PET-OMat-S (machine-learned potential) run on Al2BP2As in I-4m2, -2.4% biaxial strain in the (001) plane, other dimensions held finished: E_strain = 14.20 meV atom⁻¹, ⟨σ_∥⟩ (tension positive) = -5.446 GPa
PBEsol run on YMgPd6 in P4/mmm finished: density of states within about 0.2 eV of the Fermi energy = 0.926 states/eV per atom, Voigt–Reuss–Hill shear modulus = 51.19 GPa, isotropic Young's modulus in the Voigt–Reuss–Hill (VRH) scheme = 137.7 GPa, elastic stiffness constant C11 = 186.4 GPa, elastic stiffness constant C12 = 124.7 GPa, elastic stiffness constant C13 = 131.2 GPa
LDA run on TaRu2Ag in I-4m2 finished: density of states within about 0.2 eV of the Fermi energy = 1.218 states/eV per atom, average band velocity magnitude at E_F = 2.296 10⁵ m/s
GFN1-xTB (tight binding) run on ordered Sn0.5Si0.125Ge0.375 in #8, ε_[001] = +1%, uniaxial (remark: without LO-TO splitting) finished: highest-frequency Γ mode without LO–TO splitting = 381 cm^-1
MACE-MPA-0 (machine-learned potential) run on Cd4Bi6O13 in #38 finished: Voigt–Reuss–Hill shear modulus = 18.47 GPa, isotropic Young's modulus in the Voigt–Reuss–Hill (VRH) scheme = 50.01 GPa, Poisson's ratio (Voigt–Reuss–Hill average) = 0.353, longitudinal sound speed in the polycrystalline material = 3.116 km/s, v_t (polycrystal) = 1.483 km/s, θ_D^el = 195.4 K
HSE06 run on PbZn3Se2Te2 in #8 finished: ΔE_f = -0.6 eV/atom
PET-MAD-S 1.6 (machine-learned potential) run on BaAuGa3 in #107 finished: atomic volume = 23 A^3/atom
PBEsol run on ordered Mg0.75Hg0.25O in #25 finished: density of states within about 0.2 eV of the Fermi energy = 0.037 states/eV per atom, Voigt–Reuss–Hill shear modulus = 20.55 GPa, isotropic Young's modulus in the Voigt–Reuss–Hill (VRH) scheme = 58.38 GPa, Poisson's ratio (Voigt–Reuss–Hill average) = 0.421, longitudinal sound speed in the polycrystalline material = 5.209 km/s, v_t (polycrystal) = 1.927 km/s
PBEsol run on CsRb3Sr2Ca2As4 in #42, under 1.5 GPa (remark: without LO-TO splitting) finished: highest-frequency Γ mode without LO–TO splitting = 216 cm^-1
r²SCAN run on V2MoCr in #225, uniaxially strained by +1.5% along [110], zero transverse strain finished: average nearest-neighbor distance = 2.580 angstrom, minimum distance from V to its nearest neighbors = 2.579 angstrom, d_max from V to its first coordination shell = 2.610 angstrom
PBEsol run on ordered MgSe0.2Te0.8 in #119, under biaxial strain of -2% in the (001) plane finished: lowest Γ-point phonon frequency excluding acoustic modes (imaginary reported as negative) = 35.28 cm^-1, average ε_∞ = 5.502, static refractive index n(0) averaged over directions = 2.346, birefringence Δn (n_e − n_o) = 0.011
PBEsol run on Sr4PbO5 in #79 finished: bulk modulus B_0 = 90 GPa
PBEsol run on Mn3CoB2 in #42 finished: Poisson's ratio (Voigt–Reuss–Hill average) = 0.299, longitudinal sound speed in the polycrystalline material = 7.968 km/s, v_t (polycrystal) = 4.265 km/s, θ_D^el = 694.5 K
HSEsol run on Au7Pt in Fm-3m finished: density of states within about 0.2 eV of the Fermi energy = 0.218 states/eV per atom
r²SCAN run on ordered SrS0.5Se0.5 in #123 finished: theoretical electronic band gap = 2.8 eV
r²SCAN run on LiTa3O8 in Cm finished: low-frequency dielectric constant = 20